Simulation summary

PBE predicts that Hf7TiC4N4 (Pmm2) has a cell length a of 3.236 angstrom, a b-axis length of 9.072 angstrom and a lattice parameter c of 6.482 angstrom.